Task: estimate the r²SCAN+rVV10 result for XeF$_{2}$/GaAs(110), clean surface (coverage 0.74 per nm², reacted: split into Xe (unbound), F (on Ga) and F (on As), 2 Xe-F bonds opened).
Answer: shortest F-Ga bond length between adsorbate and surface 1.78 angstrom and shortest F-As bond length between adsorbate and surface 1.77 angstrom